compound, space group, case, functional, result
TlLuTe₂, R3̄m, start: r²SCAN, G0W0 from r²SCAN, minimum direct gap from r²SCAN-based G₀W₀ 2.52 eV; smallest vertical gap minus band gap by single-shot GW on r2SCAN orbitals 1.12 eV
Sr₂V₃O₉, Cc, -, DFT-r2SCAN, volume per atom 13.2 Å3/atom